Computed values

## CdAlSbSe [R3m]
optB88-vdW results
hole effective mass m$_{h}$* harmonically averaged over directions: 0.149 m0
Voigt–Reuss–Hill shear modulus: 21.52 GPa
polycrystalline Young's modulus (Hill): 55.94 GPa
elastic stiffness coefficient c$_{11}$: 78.77 GPa
elastic stiffness coefficient c$_{12}$: 30.44 GPa

## TaPd [P4/nmm], -1.5% biaxial strain in the (001) plane
HSE06 hybrid DFT results
remark: without LO-TO splitting
maximum zone-center phonon frequency (no LO-TO splitting): 211 cm-1